First-principles data

According to linear response in r2SCAN, orthorhombic MoTc₄Si₃ (Cmcm, No. 63) has an electron-phonon coupling strength of 0.53.

At the linear response in r2SCAN level, rhombohedral Al₂B₃ (R-3m, No. 166) (spin-orbit: if heavy) shows an electron-phonon coupling strength of 0.55.

At the linear response in r2SCAN level, LaMg4Pd (Pmma) shows an electron-phonon coupling strength of 0.47.

According to linear response in r2SCAN, Ti3VMoC5 (R3m) has an electron-phonon coupling strength of 0.66.

At the linear response in PBEsol level, orthorhombic Zr₆ON₂ (Pnnm, No. 58) shows an electron-phonon coupling strength of 0.56.

According to linear response in r2SCAN, trigonal Ti₉N₈ (P-31m, No. 162) (spin-orbit: if heavy) has an electron-phonon coupling strength of 0.53.

According to linear response in PBEsol, trigonal TiV₂C₃ (P-3m1, No. 164) has an electron-phonon coupling strength of 0.69.

At the linear response in r2SCAN level, trigonal Zn₃GaAl₅ (P3m1, No. 156) shows an electron-phonon coupling strength of 0.48.

According to linear response in PBEsol, Co3BeSi4 (C2/m) has an electron-phonon coupling strength of 0.46.

At the linear response in r2SCAN level, cubic NiCu₇ (Fm-3m, No. 225) shows an electron-phonon coupling strength of 0.09.

At the linear response in r2SCAN level, tetragonal Ba₉O₈ (I4/mmm, No. 139) (spin-orbit: if heavy) shows an electron-phonon coupling strength of 0.26.

At the linear response in r2SCAN level, orthorhombic Cr₂BeSiB₂ (Amm2, No. 38) shows an electron-phonon coupling strength of 0.15.